{"compound": "Hf2GaAs3", "space_group": "P-4m2", "method": "r²SCAN+rVV10", "shear modulus [GPa]": 69, "Young's modulus [GPa]": 175}
{"compound": "PtGe2O6", "space_group": "Pbcn", "method": "DFT-r2SCAN", "density [g/cm³]": 8.31, "energy above competing phases [meV/atom]": 57, "cohesive energy [eV/atom]": 4.75}
{"compound": "Ta3Cd intermetallic", "space_group": "P4/nmm", "method": "DFT-r2SCAN", "density [g/cm³]": 14.48, "cohesive energy [eV/atom]": 6.12, "states at Fermi level [per eV per atom]": 0.654}
{"compound": "SrAl4O7", "space_group": "C2/c", "method": "DFT-r2SCAN", "shear modulus [GPa]": 53, "Young's modulus [GPa]": 137}
{"compound": "KLiWO4", "space_group": "Cc", "method": "DFT-r2SCAN", "shear modulus [GPa]": 14, "Young's modulus [GPa]": 34}
{"compound": "niobium indium gallium antimonide (NbInGa6Sb8)", "space_group": "F-43m", "method": "r²SCAN+rVV10", "magnetic moment [μB/atom]": 0.00}
{"compound": "nickel silicide (Ni7Si)", "space_group": "Fm-3m", "method": "DFT-PBEsol", "largest atomic moment [μB]": 0.54, "magnetisation [T]": 0.34, "size of the spin polarisation at Fermi level [%]": 73, "lead of parallel spins over the best other order [meV per magnetic atom]": 10}
{"compound": "nickel palladium silicide (NiPd3Si4)", "space_group": "P21/m", "system": "(011) slab, ISPIN = 1", "method": "DFT-r2SCAN", "work function [eV]": 4.75}
{"compound": "ordered Ba0.5Sr0.25Ca0.25Cl2", "space_group": "I4/mmm", "method": "DFT-HSE06", "calculated band gap [eV]": 6.24}
{"compound": "potassium sodium molybdenum carbide (K8Na7MoC16)", "space_group": "Pm", "method": "DFT-r2SCAN", "volume [Å³/atom]": 18.4}
{"compound": "SrEr3Ir7Si7", "space_group": "P4/nmm", "method": "DFT-r2SCAN", "volume [Å³/atom]": 17.5}
{"compound": "zirconium nickel antimonide (ZrNiSb)", "space_group": "F-43m", "system": "(111) slab, ISPIN = 1", "method": "DFT-r2SCAN", "surface energy [J/m2]": 1.22}